In4O18Sc8Zn (space group P-3, trigonal), spin-unpolarized
functional: DFT-r2SCAN
density: 5.09 g cm⁻³
E_coh per atom: 5.93 eV per atom

Co4Fe5Ge (space group R-3m, rhombohedral)
functional: DFT-r2SCAN
remark: 47% if the elements aren't told apart
Wulff area ratio A_{hkl}/A_total for the dominant form: 29 %

Ba2NO3P (space group Pnma, orthorhombic)
functional: r²SCANh
calculated Eg (direct): 4.83 eV
calculated band-gap energy (incl. SOC): 4.83 eV
density: 5.46 g cm⁻³
E_hull (compound itself excluded from the hull): -71 meV per atom

In36Se18TcTe17 (space group P3m1, trigonal)
functional: r²SCAN+rVV10
density: 5.69 g cm⁻³
E_hull (compound itself excluded from the hull): 66 meV per atom
E_coh per atom: 3.15 eV per atom

Pu2Tl3 (space group I4/mmm, tetragonal), (110)-oriented surface
functional: DFT-r2SCAN
surface energy σ: 0.61 J m-2

GeHf3O8 (space group I-42m, tetragonal)
functional: DFT-r2SCAN
density: 9.45 g cm⁻³
E_hull (compound itself excluded from the hull): 14 meV per atom
E_coh per atom: 7.12 eV per atom

Mn15Ni16Ru (space group Fm-3m, cubic)
functional: DFT-r2SCAN
formation energy per atom: -0.24 eV per atom

B4NiSc (space group Pbam, orthorhombic)
functional: DFT-r2SCAN
B0: 220 GPa

AgInTe3Zn (space group I-42d, tetragonal)
functional: G0W0@r²SCAN (with r²SCAN's spin-orbit coupling added)
calculated Eg^dir (G0W0+SOC): 1.13 eV
calculated offset of the smallest direct gap above the band gap in G0W0 with SOC: 0.00 eV

FeNb4P (space group P4/mcc, tetragonal)
functional: DFT-r2SCAN
modulus of rigidity (G): 93 GPa
Young's modulus of elasticity: 240 GPa

CHf5N4 (space group R-3m, rhombohedral)
functional: DFT-r2SCAN
density: 13.56 g cm⁻³
E_hull (compound itself excluded from the hull): 27 meV per atom
E_coh per atom: 7.67 eV per atom
N(EF): 0.27 per eV per atom

GeTa3 (space group P42/n, tetragonal), (100)-oriented surface
functional: DFT-r2SCAN
surface energy σ: 2.64 J m-2

O7Si2SrTi (space group Cmcm, orthorhombic)
functional: DFT-HSE06
calculated band gap: 5.76 eV

BHf3N2 (space group Immm, orthorhombic), (105)-oriented surface
functional: DFT-r2SCAN
surface energy σ: 1.95 J m-2

CsF5Te (space group Pnma, orthorhombic)
functional: DFT-HSE06
calculated Eg (direct): 6.44 eV
calculated band-gap energy (incl. SOC): 6.37 eV

CuSe2 (space group Pa-3, cubic)
functional: r²SCAN+rVV10
total magnetic moment per atom: 0.00 μ_B/atom